First-principles data

P4/mbm YB₄ (001)/I4/mmm Ba₂HfS₄ (001) contact by r2SCAN+rVV10 with HSE06 band edges (remark: this method failed a lab check: a barrier's change between two metals on one substrate) -> ΦBn -0.39 eV, ΦBp 2.01 eV
Fm3̄m TiN (100) on Pnma YAlO₃ (001) by r2SCAN+rVV10 -> closest atomic contact across the interface 2.02 Å, potential step due to the interface dipole -0.22 eV
interface of Si₀.₁₈₇₅Ge₀.₇₅Sn₀.₀₆₂₅ with Ge, coherently strained to (001)-oriented Ge by HSE06 + SOC -> ΔEc (Ge relative to Si₀.₁₈₇₅Ge₀.₇₅Sn₀.₀₆₂₅) -0.037 eV, ΔEv (Si₀.₁₈₇₅Ge₀.₇₅Sn₀.₀₆₂₅ relative to Ge) -0.062 eV, theoretical Eg(Si₀.₁₈₇₅Ge₀.₇₅Sn₀.₀₆₂₅) 0.815 eV, theoretical Eg(Ge) 0.716 eV
Fm-3m LaH2(111) on P-3m1 CaMg2Sb2(0001) by r2SCAN+rVV10 -> closest atomic contact across the interface 2.02 Å, potential step due to the interface dipole -0.27 eV
P6̄m2 NbN (101̄0)/F4̄3m BAs (110) contact by r2SCAN+rVV10 with HSE06 band edges (remark: this method failed a lab check: a barrier's change between two metals on one substrate) -> ΦBn 0.64 eV, ΦBp 1.12 eV
P6₃/mmc AuSn (0001)/Fm3̄m Mg₂Ge (111) contact by r2SCAN+rVV10 with HSE06 band edges (remark: this method failed a lab check: a barrier's change between two metals on one substrate) -> ΦBn 0.04 eV, ΦBp 0.39 eV
Sc3Mo on amorphous HfO2 by DFT (r2SCAN) (remark: a learned potential made the glass) -> vacuum work function of the separated metal slab 3.079 eV, unrelaxed Wad 3.788 J m⁻²
Ag(001) on LaOBr(001) (matlockite structure) by r2SCAN+rVV10 -> interface spacing 2.92 Å
P63/mmc YSF(10-10) on P4/nmm BiOI(001) by r2SCAN+rVV10 -> separation work 0.17 J m⁻², closest atomic contact across the interface 3.22 Å, potential step due to the interface dipole -0.15 eV
SrTiO3/LaGaO3 on LaGaO3(001) by a dielectric-dependent hybrid + SOC -> ΔEv (SrTiO₃ relative to LaGaO₃) 0.342 eV, theoretical Eg(SrTiO₃) 3.459 eV, theoretical Eg(LaGaO₃) 5.822 eV
Cu (001) on a HfO₂ (001) (tetragonal zirconia type) substrate by r2SCAN+rVV10 -> interface spacing 1.82 Å
TiNi2Ga on N-terminated diamond(110) by DFT (r2SCAN) -> interface energy 5.25 J m⁻²
1L-WS₂–a-Mg₀.₆Hf₀.₄O₁.₄ interface by DFT (r2SCAN) (remark: a learned potential made the glass; this method failed its lab check) -> dielectric film density 6.130 g/cm3, high-frequency dielectric constant of the insulator 3.437
AuSn on GaAs(110) by r2SCAN with HSE06 band edges (remark: this method failed its lab check) -> ΦBn 0.73 eV, ΦBp 0.49 eV
Ti₃Pt₅/InAlAs₂ (110) stack by DFT (r2SCAN) -> interface energy 0.80 J m⁻²
P6₃mc AlN (112̄0) on I222 Ag₂BaSnSe₄ (001) by r2SCAN+rVV10 -> separation work 0.76 J m⁻², closest atomic contact across the interface 2.29 Å, potential step due to the interface dipole 0.09 eV